We ran r2SCAN+rVV10 on a rearranged form of bare monoclinic HfO2(001), after replacing 0.9 O per nm² by 2 F each (1.05 nm² cell) (remark: a rebuilt layer, which a real surface needn't reach) and found that its ⟨q_Bader⟩, added F, CN_Hf = 2 is -0.78 e and its average F-Hf distance for added F with 2 bonded Hf neighbors is 2.175 Å.